DFT results

rubidium silver zinc selenide (RbAgZnSe2) [C2/m], Pb_Ag center, 1 in 6
functional: DD-r²SCANH
remark: doubtful
calculated largest energy gap near the Fermi level: 1.669 eV

Sb4STe5 [Cm], two-dimensional crystal, 2 layers
functional: r²SCAN+D3(BJ)
remark: doubtful
conduction band minimum below the vacuum level: 4.15 eV

Pb4SSe3(010) slab [C2/m], 6.4 Å film
functional: SCAN
ionization energy: 4.58 eV

cobalt silicide (Co3Si) [I4/mmm]
functional: HSE06
density of states within about 0.2 eV of the Fermi energy: 0.172 states/eV per atom
spin polarisation near the Fermi level: 32.23 %
maximum local spin moment: 2.046 μB

Ba3La6CoCu2 [P-31m]
functional: AM05
remark: doubtful: it includes the strain energy of another functional's geometry
formation energy referenced to the P-3m1 phases of BaLa2Co and BaLa2Cu: -20.10 meV/atom

NbVW2O10 [C2]
functional: HSE06
remark: doubtful: it includes the strain energy of another functional's geometry
formation energy referenced to the C2/c phases of NbWO5 and VWO5: -54.90 meV/atom

potassium copper hydride (KCuH2) [I-42d], neutral v_H center, 32-atom cell
functional: AM05
calculated largest energy gap near the Fermi level: 0.874 eV
calculated energy gap between occupied and unoccupied states: 0.000 eV

Mn2Fe3Pt2Ni3 intermetallic [P4mm], (110) slab, 5.5 Å film
functional: HSE06
remark: not the ground state
net spin moment: 2.20 Bohr magnetons per atom

indium scandium oxide (InSc3O6) [Cm], Zn_Sc center (site 1 of 3), 11.1% Zn
functional: PBEsol
calculated largest energy gap near the Fermi level: 3.413 eV
calculated energy gap between occupied and unoccupied states: 0.000 eV

Sn2Si3 [I-4m2], Bi substituting for Sn (site 2 of 3), 1 in 12
functional: MACE-MPA-0 (machine-learned potential)
substitution energy E_sub: 0.62 eV

Au3In5Sn intermetallic [Imm2]
functional: PBEsol
atomic volume: 23.6 Å³ per atom

calcium iridium gold germanide (Ca2Ir3AuGe4) [P-4m2], neutral Xe_i center, 30-atom cell, from the pure elements
functional: r²SCAN+SOC
remark: doubtful: it includes the strain energy of another functional's geometry
energy of formation: 7.48 eV

Li3LaAu4 intermetallic [C2/m]
functional: PBEsol
length of lattice vector a: 7.750 Å
lattice parameter b: 4.452 Å
lattice constant c: 8.895 Å
crystal density: 10.72 g cm⁻³
avg. NN distance rNN: 2.681 Å
mean Au–neighbor distance (10 nearest neighbors): 2.853 Å

MgRh2, (10-10) film, about 13 Å thick, with Cd for the outermost Mg
functional: HSE12s
calculated band gap: 0.00 eV

lanthanum palladium silicide (LaPdSi2) [Cmcm]
functional: r²SCAN+SOC
remark: doubtful: it includes the strain energy of another functional's geometry
E_form: -0.90 eV/atom

Cu3Al4 intermetallic [R-3m], (11-20) slab, 7.0 Å film
functional: HSE06
calculated band gap: 0.00 eV